{"compound": "YGa0.75Lu0.25O3/La0.5Y0.5ScO3 on SrTiO3(001)", "method": "a dielectric-dependent hybrid + spin-orbit coupling", "valence-band offset (YGa₀.₇₅Lu₀.₂₅O₃ minus La₀.₅Y₀.₅ScO₃) [eV]": -0.152}
{"compound": "Ga₀.₈₁₂₅Al₀.₁₈₇₅N/Al₀.₇₅In₀.₂₅N (substrate: GaN(0001))", "method": "HSE06 + spin-orbit coupling", "remark": "this method failed a lab check: barrier for holes", "valence-band offset (Ga0.8125Al0.1875N minus Al0.75In0.25N) [eV]": 0.165}
{"compound": "LaLuO3/Pb0.5Ba0.5ZrO3 (substrate: Pb0.5Ba0.5ZrO3(001))", "method": "a dielectric-dependent hybrid + spin-orbit coupling", "remark": "the hole barrier from the first layer into the second missed its lab check", "valence-band offset (LaLuO3 minus Pb0.5Ba0.5ZrO3) [eV]": -0.268}
{"compound": "In₀.₁₂₅Al₀.₈₁₂₅Ga₀.₀₆₂₅N/Al₀.₆₈₇₅In₀.₃₁₂₅N (substrate: GaN(0001))", "method": "HSE06 + spin-orbit coupling", "remark": "this method failed a lab check: barrier for holes", "valence-band offset (In0.125Al0.8125Ga0.0625N minus Al0.6875In0.3125N) [eV]": -0.230}
{"compound": "In0.25Al0.4375Ga0.3125N/GaN on GaN(0001)", "method": "HSE06 + spin-orbit coupling", "remark": "this method failed a lab check: barrier for holes", "valence-band offset (In₀.₂₅Al₀.₄₃₇₅Ga₀.₃₁₂₅N minus GaN) [eV]": -0.100}
{"compound": "GaSb/In₀.₄₃₇₅Ga₀.₅₆₂₅As₀.₁₂₅Sb₀.₈₇₅ (substrate: GaSb(110))", "method": "HSE06 + spin-orbit coupling", "valence-band offset (GaSb minus In₀.₄₃₇₅Ga₀.₅₆₂₅As₀.₁₂₅Sb₀.₈₇₅) [eV]": -0.076, "calculated bandgap of In₀.₄₃₇₅Ga₀.₅₆₂₅As₀.₁₂₅Sb₀.₈₇₅ [eV]": 0.306}
{"compound": "La₀.₅Y₀.₅Ga₀.₅Lu₀.₅O₃/LaSc₀.₅Al₀.₅O₃ (substrate: Ca₀.₅Pb₀.₅Sn₀.₅Ti₀.₅O₃(001))", "method": "a dielectric-dependent hybrid + spin-orbit coupling", "remark": "the hole barrier from the first layer into the second missed its lab check", "valence-band offset (La0.5Y0.5Ga0.5Lu0.5O3 minus LaSc0.5Al0.5O3) [eV]": 0.081}
{"compound": "Ga₀.₈₇₅In₀.₁₂₅N/GaN (substrate: GaN(10−10))", "method": "HSE06 + spin-orbit coupling", "remark": "this method failed a lab check: barrier for holes", "valence-band offset (Ga0.875In0.125N minus GaN) [eV]": 0.130}
{"compound": "Ga₀.₅Al₀.₅N/In₀.₂₅Al₀.₆₈₇₅Ga₀.₀₆₂₅N (substrate: GaN(0001))", "method": "HSE06 + spin-orbit coupling", "remark": "this method failed a lab check: barrier for holes", "valence-band offset (Ga0.5Al0.5N minus In0.25Al0.6875Ga0.0625N) [eV]": -0.034}
{"compound": "LaLuO₃/Pb₀.₅Ba₀.₅HfO₃ (substrate: BaSnO₃(001))", "method": "a dielectric-dependent hybrid + spin-orbit coupling", "remark": "the hole barrier from the first layer into the second missed its lab check", "valence-band offset (LaLuO3 minus Pb0.5Ba0.5HfO3) [eV]": -0.193}
{"compound": "In₀.₁₂₅Al₀.₆₈₇₅Ga₀.₁₈₇₅N/GaN (substrate: ZnO(10−10))", "method": "HSE06 + spin-orbit coupling", "remark": "this method failed a lab check: barrier for holes", "valence-band offset (In₀.₁₂₅Al₀.₆₈₇₅Ga₀.₁₈₇₅N minus GaN) [eV]": -0.343}
{"compound": "Sn₀.₁₂₅Si₀.₈₇₅/Ge (substrate: Ge(001))", "method": "HSE06 + spin-orbit coupling", "remark": "the electron barrier from the first layer into the second missed its lab check", "valence-band offset (Sn0.125Si0.875 minus Ge) [eV]": -0.464, "calculated bandgap of Sn0.125Si0.875 [eV]": 0.733}
{"compound": "In0.0625Ga0.9375N/In0.25Al0.4375Ga0.3125N on In0.0625Ga0.9375N(0001)", "method": "HSE06 + spin-orbit coupling", "remark": "this method failed a lab check: barrier for holes", "valence-band offset (In₀.₀₆₂₅Ga₀.₉₃₇₅N minus In₀.₂₅Al₀.₄₃₇₅Ga₀.₃₁₂₅N) [eV]": 0.185}
{"compound": "InSb/Al₀.₂₅In₀.₇₅Sb (substrate: InP₀.₁₈₇₅Sb₀.₈₁₂₅(110))", "method": "HSE06 + spin-orbit coupling", "valence-band offset (InSb minus Al0.25In0.75Sb) [eV]": 0.175, "calculated bandgap of InSb [eV]": 0.156}
{"compound": "Ga₀.₆₈₇₅In₀.₃₁₂₅N/Ga₀.₈₇₅In₀.₁₂₅N (substrate: ZnO(0001))", "method": "HSE06 + spin-orbit coupling", "remark": "this method failed a lab check: barrier for holes", "valence-band offset (Ga0.6875In0.3125N minus Ga0.875In0.125N) [eV]": 0.146}
{"compound": "In₀.₂₅Al₀.₇₅As₀.₃₇₅Sb₀.₆₂₅/Al₀.₁₂₅In₀.₈₇₅As (substrate: InP(001))", "method": "HSE06 + spin-orbit coupling", "valence-band offset (In0.25Al0.75As0.375Sb0.625 minus Al0.125In0.875As) [eV]": 0.287}
{"compound": "In₀.₁₂₅Al₀.₆₈₇₅Ga₀.₁₈₇₅N/Ga₀.₁₈₇₅Al₀.₈₁₂₅N (substrate: AlN(10−10))", "method": "HSE06 + spin-orbit coupling", "remark": "this method failed a lab check: barrier for holes", "valence-band offset (In0.125Al0.6875Ga0.1875N minus Ga0.1875Al0.8125N) [eV]": 0.317}
{"compound": "InSb0.875As0.125/Ga0.4375In0.5625Sb (substrate: Ga0.4375In0.5625Sb(110))", "method": "HSE06 + spin-orbit coupling", "valence-band offset (InSb0.875As0.125 minus Ga0.4375In0.5625Sb) [eV]": 0.054, "calculated bandgap of InSb0.875As0.125 [eV]": 0.064}
{"compound": "GaSb/In0.3125Ga0.6875As0.375Sb0.625 on Al0.3125Ga0.6875Sb(001)", "method": "HSE06 + spin-orbit coupling", "valence-band offset (GaSb minus In₀.₃₁₂₅Ga₀.₆₈₇₅As₀.₃₇₅Sb₀.₆₂₅) [eV]": 0.111, "calculated bandgap of In₀.₃₁₂₅Ga₀.₆₈₇₅As₀.₃₇₅Sb₀.₆₂₅ [eV]": 0.253}
{"compound": "Al₀.₆₈₇₅In₀.₃₁₂₅N/GaN (substrate: GaN(10−10))", "method": "HSE06 + spin-orbit coupling", "remark": "this method failed a lab check: barrier for holes", "valence-band offset (Al0.6875In0.3125N minus GaN) [eV]": -0.190}
{"compound": "Si0.3125Ge0.6875/Si0.75Ge0.15625Sn0.09375 on Ge(001)", "method": "HSE06 + spin-orbit coupling", "remark": "the electron barrier from the first layer into the second missed its lab check", "valence-band offset (Si₀.₃₁₂₅Ge₀.₆₈₇₅ minus Si₀.₇₅Ge₀.₁₅₆₂₅Sn₀.₀₉₃₇₅) [eV]": 0.203, "calculated bandgap of Si₀.₇₅Ge₀.₁₅₆₂₅Sn₀.₀₉₃₇₅ [eV]": 0.714}
{"compound": "In0.0625Al0.625Ga0.3125N/In0.3125Al0.6875N on GaN(0001)", "method": "HSE06 + spin-orbit coupling", "remark": "this method failed a lab check: barrier for holes", "valence-band offset (In₀.₀₆₂₅Al₀.₆₂₅Ga₀.₃₁₂₅N minus In₀.₃₁₂₅Al₀.₆₈₇₅N) [eV]": -0.210}